Computed values

| crystal | space group | system | functional | remark | result |
|---|---|---|---|---|---|
| alpha-Al2O3 | R-3c | S on O's site, net spin 1 μB at charge +5 and 0 μB at charge +4 | DFT (r2SCAN) | it has rearranged away from the named sites; an unsure charge correction | configuration coordinate displacement ΔQ for the +5/+4 transition 2.22 amu^½ Å; maximum atomic displacement between charge states +5 and +4 0.28 Å |
| β-trisilicon tetranitride | - | pair made of a substitutional boron impurity at the silicon site and hydrogen in an interstitial position ($\mathrm{B_{Si}}$–$\mathrm{H_{i}}$), total magnetic moment 1 μB for q = -1 and 0 μB for q = -2, metastable configuration at q = -1 | hybrid DFT (HSE06) | it has rearranged away from the named sites; one charge is never the lowest (negative U); the pair isn't bound at some charges | configuration coordinate displacement ΔQ for the -1/-2 transition 1.00 amu^½ Å; maximum atomic displacement between charge states -1 and -2 0.10 Å |
| zinc blende SiGe | - | hydrogen in an interstitial position ($\mathrm{H_{i}}$), chemically ordered alloy, total spin moment of 1 μ_B in the 0 charge state and 0 μ_B in the -1 charge state | hybrid DFT (HSE06) | one charge is never the lowest (negative U) | configuration coordinate displacement ΔQ for the 0/-1 transition 1.75 amu^½ Å; maximum atomic displacement between charge states 0 and -1 0.16 Å |
| m-hafnium(IV) oxide | - | substitutional phosphorus impurity at the oxygen site ($\mathrm{P_{O}}$), 4-fold Hf-coordinated O site, mean distance 2.20 Å, total magnetic moment 0 μB for q = +3 and 1 μB for q = +2, metastable configuration for q = +2 | DD-r²SCAN | it has rearranged away from the named sites; one charge is never the lowest (negative U) | configuration coordinate displacement ΔQ for the +3/+2 transition 3.44 amu^½ Å; maximum atomic displacement between charge states +3 and +2 0.24 Å |